Calculated properties

According to mBEEF, BaPd2Ga intermetallic (P63/mmc) (remark: doubtful: it includes the strain energy of another functional's geometry) has a formation energy per atom of -0.79 eV per atom. At the HISS level, a (100) film of TiPt5 intermetallic (t ≈ 10 Å, outermost Pt atoms replaced with Cu) shows a work function of 3.74 eV.